Simulation summary

Formula & Symmetry & System & Theory & Remark & Result \\
\hline
β-TeO3 & - & under biaxial strain of -1.2% in the (0001) plane & HSE06 & - & calculated smallest direct gap 2.987 eV \\
In3GaAl2N6 & P3m1 & under biaxial strain of +1.2% in the (0001) plane & PET-OMAD-S (machine-learned potential) & - & energy relative to the unstrained cell 3.463 meV/atom; mean in-plane stress, positive in tension 3.462 GPa \\
Cs4BaSr3Bi4 & I-42m & - & r2SCANh & - & calculated smallest direct gap 1.508 eV \\
MgIn2SiO6 & R-3 & - & PBEsol & - & formation energy -2.15 eV per atom \\
BSiPN4 & R3 & - & PBEsol & - & static dielectric constant 6.7 \\
Sm2ZnGa & P4/mmm & - & PBEsol & - & bulk modulus 46 GPa \\
Ta3Nb2CN4 & P-6m2 & - & HSE06 & doubtful: it includes the strain energy of another functional's geometry & formation energy -1.09 eV per atom \\
SiGe & P-4m2 & - & PBEsol & - & calculated smallest direct gap 0.391 eV \\
W2Mo2SeS7 & P1 & - & r2SCAN+rVV10 & - & hole mass (harmonic mean over directions) 0.740 m_e; energy of mixing from WMoSe4 and WMoS4 in the Cm structure 1.667 meV/atom \\
Al3NAs2 & I-4m2 & under biaxial strain of +1.5% in the (001) plane & GW (G₀W₀@r2SCAN) & - & calculated smallest direct gap 1.398 eV \\
TaMo5 & C2/m & - & LDA & - & density of states within about 0.2 eV of the Fermi level 0.516 states/eV per atom \\
MgCdZn2 & I4/mmm & - & r2SCAN & without LO-TO splitting & highest zone-center phonon 227 cm⁻¹ \\